DFT results

Compound	Symmetry	System	Method	Remark	Result
gas-phase DEA reaction POCl2 + e⁻ → POCl⁻ + Cl	-	-	r²SCAN-D4//ωB97X-D3(BJ)	not checked against measurements	thermochemical reaction threshold ΔE(0 K) 0.49 eV
Co dissolved interstitially in amorphous silicon nitride SiN:H with 20% H	-	+1 charge state, average over supercells	PBEsol on r²SCAN geometries	not checked against measurements; the glass is a bond-switching model	E_m for migration 10 Å away from the lowest-energy site 1.75 eV
two-step molybdenum thermal ALD on a Mo(110) substrate with a MoO2I2–AlH3(N(CH3)3) pulse sequence	-	doses: 10 Pa for 2 s then 100 Pa for 10 s, with 5 s purges	a mean-field microkinetic model on r²SCAN+rVV10//rev-vdW-DF2 (worse than guessing on published processes)	this model missed its lab check; saturation is unsure, as dense layers rebuild the surface; the cycles deposit an excess of the co-reactant's metal, with solid Al2O3 favoured; the co-reactant alone keeps depositing its own metal	net growth per cycle (GPC) of Mo at 100 °C 0.00 atoms/nm²; net growth per cycle (GPC) of Mo at 200 °C 0.013 atoms/nm²; net growth per cycle (GPC) of Mo at 300 °C 0.00 atoms/nm²; net growth per cycle (GPC) of Mo at 400 °C 0.00 atoms/nm²
the reaction NH2* + O* → NH* + OH* on Al/Co-terminated CoAl(110)	-	-	RPBE//rev-vdW-DF2	not checked against measurements	reaction energy at infinite separation of the adsorbed species 0.15 eV
amorphous InGaZnO_x (In/Ga/Zn molar ratio 1/4/1)	-	Ga atom (neighbours O at 1.83, 1.86, 1.88 and 1.91 Å; nearest metal Ga at 2.99 Å; 3.99 Å from the defect) at an O vacancy (charge +2; the missing O was bonded to 1 In and 2 Ga; nearest metals Ga at 2.6 Å, In at 2.7 Å, Ga at 3.1 Å, Ga at 3.3 Å and Zn at 3.4 Å)	LAK on r²SCAN geometries	such values missed their lab check; a learned potential made the glass; includes a lasting rearrangement of the glass	quadrupole interaction constant C_Q of the ⁷¹Ga nucleus -9.0 MHz; asymmetry parameter of the nuclear quadrupole interaction 0.87
cubic Cu (copper)	Fm-3m, No. 225	brittle cleavage on a (111) plane containing an interstitial fluorine layer, F at the cleaved surface after relaxation, F areal density 4.52 nm⁻², i.e. 1 per 4 in-plane primitive cells, uncharged cell, interlayer spacing 2.06 Å at the cut	r²SCAN	-	partial charge on fluorine from Bader analysis -0.71 e; minimum F-Cu distance 2.061 Å; height of fluorine relative to the outermost substrate atom 1.42 Å
cubic Ga1 Li2 Pt1	F-43m, No. 216	-	r²SCAN + Boltzmann transport	this method missed its lab check	carrier mean free path of the electrons at 295 K, as the ρλ product over the electron-phonon resistivity 10.1 nm; current-weighted electron mean free path at 295 K 10.9 nm
SiO2-on-silicon system with (001) substrate orientation	-	Si dangling bond (backed by three O) with B in place of the Si (charge 0; 3.3 Å into the amorphous SiO2 from the interface; nearest its centre are B at 0.0 Å, O at 1.4 Å and O at 1.4 Å) in a stack	PBEsol on HSE06 geometries	atoms' shifts narrowly missed their lab check; one small model of the interface	initial-state ΔBE(O 1s) due to the defect (avg. of 2 atoms, lower ΔBE of 2 site types 1.4 Å from defect center) 0.15 eV; change in O 1s binding energy on introducing the defect (initial-state model, single atom, higher in value of 2 kinds of site 1.4 Å from the defect centre) 0.19 eV; defect-induced initial-state Si 2p core-level shift for one atom 2.7 Å from the defect center 0.09 eV; initial-state ΔBE(Si 2p) due to the defect (avg. of 2 atoms, 2.8 Å from defect center) 0.11 eV; defect-induced initial-state O 1s core-level shift for one atom 3.0 Å from the defect center 0.02 eV; initial-state ΔBE(O 1s) due to the defect (avg. of 2 atoms, 3.3 Å from defect center) 0.04 eV